Calculated properties

| Formula | Symmetry | Method | Maximum spin magnetic moment on a single atom [Bohr magnetons] |
|---|---|---|---|
| NaFeCrO₄ | P4₃22, tetragonal | PBE+U | 4.210 |